CuBiSF2(110) surface [Cmcm] (3.7 Å thick film) was studied in HSE, where its surface energy γ equals 0.12 J/m^2.